DFT results

PtPd12Sn3 (P4/mmm)
functional: r²SCAN
lattice constant a: 4.018 Å
lattice parameter c: 15.62 Å

SnCa3Se4 (#123)
functional: HSE06
average volume per atom: 26.6 Å^3/atom

CdZn5S2Se4 (P1), N substituting for Se (site 2 of 4), 1 in 8
functional: PBEsol
calculated largest energy gap near the Fermi level: 1.028 eV
calculated HOMO-LUMO gap: 0.000 eV

Bi2In2Au3 (#12), (001) surface, 5.7-Å-thick slab
functional: HSE06
electronic density of states near the Fermi level (within about 0.2 eV): 0.253 states/eV per atom

LiVPO5 (Pnma)
functional: PBEsol
calculated largest energy gap near the Fermi level: 1.851 eV
calculated HOMO-LUMO gap: 0.077 eV

uranium oxyselenide (UOSe) (#129)
functional: MS-B86bl
remark: doubtful
electronic density of states near the Fermi level (within about 0.4 eV): 1.687 states/eV per atom
electron spin polarization in an energy window around E_F: 97.41 %

Bi2Sn3PdSr3 (#189), (10-10) surface, 21.2-Å-thick slab
functional: r²SCAN
specific surface energy: 0.38 J/m²

Au3Ba2 (#166), (10-11) surface, 12.2-Å-thick slab
functional: HSEsol
WF: 1.96 eV

CaLaIrZn (C2)
functional: optB88-vdW
calculated E_gap: 0.00 eV

cubic boron nitride, Cd_B defect, site fraction 1/27
functional: rSCAN
remark: doubtful: it includes the strain energy of another functional's geometry
ΔE_sub: 12.91 eV

Ni2TbSi2 (#139), Ga_Si defect, site fraction 1/10
functional: PBEsol
ΔE_sub: 0.92 eV

Y3PdAl5 (P31m), neutral Y-on-Al antisite (9-fold site), 27-atom cell
functional: PBEsol
electronic density of states near the Fermi level (within about 0.4 eV): 0.473 states/eV per atom